{"formula": "AlN(0001), with three F for every four top Al atoms", "case": "surface F atom (bonded to Al, and to Zn of the adsorbate; 0.1 Å below the adsorbate-free surface's top heavy atom; one of 3 alike) beside reacted ZnEt2 (split into C2H5Zn (on F) and C2H5 (on Al)), coverage 1.00 per nm²", "xc": "r2SCAN+rVV10", "remark": "the slab has an unscreened polarization field; other products may be lower", "F–Al bond length [angstrom]": 1.70, "F–Zn bond length to the adsorbate [angstrom]": 2.13}